Calculated properties

DFT-r2SCAN predicts that triclinic Ba(PF₆)F (P-1, triclinic) has a ΔE_f of -3.35 eV per atom.
DFT-r2SCAN predicts that orthorhombic CaLu₂O₄ (Pnma, orthorhombic) has a ΔE_f of -3.65 eV per atom.
DFT-r2SCAN gives cubic CaSc₂O₄ (Fd-3m, cubic) a ΔE_f of -3.67 eV per atom.
r2SCAN+U predicts that rhombohedral YNi₂SbO₆ (R3, rhombohedral) has a ΔE_f of -2.09 eV per atom.
r2SCAN+rVV10 gives AuSiF6 (P-1) a ΔE_f of -2.47 eV per atom.
DFT-r2SCAN gives triclinic Mg₄ZrN₄ (P-1, triclinic) a ΔE_f of -1.11 eV per atom.
r2SCAN+rVV10 predicts that HfTe3 (P21/m) has a ΔE_f of -0.73 eV per atom.
DFT-r2SCAN gives rhombohedral Sr₃AgSbO₆ (R-3c, rhombohedral) a ΔE_f of -2.33 eV per atom.
DFT-r2SCAN predicts that rhombohedral BaRu₃O₁₂ (R3c, rhombohedral) has a ΔE_f of -1.05 eV per atom.
r2SCAN+U+rVV10 predicts that InGaTiF6 (C2) has a ΔE_f of -2.76 eV per atom.
DFT-r2SCAN predicts that SrAlTaO5 (C2/c) has a ΔE_f of -3.32 eV per atom.
DFT-r2SCAN predicts that orthorhombic CsHSi₂O₅ (Pnma, orthorhombic) has a ΔE_f of -2.59 eV per atom.
r2SCAN+U predicts that rhombohedral TaV(PO₄)₃ (R3c, rhombohedral) has a ΔE_f of -2.66 eV per atom.
DFT-r2SCAN gives α-Zr₂N₂S a ΔE_f of -1.97 eV per atom.
DFT-r2SCAN predicts that cubic Bi₁₃O₂₀ (I23, cubic) has a ΔE_f of -1.25 eV per atom.
DFT-r2SCAN gives tetragonal Cu₂ZnSiSe₄ (I-42m, tetragonal) a ΔE_f of -0.49 eV per atom.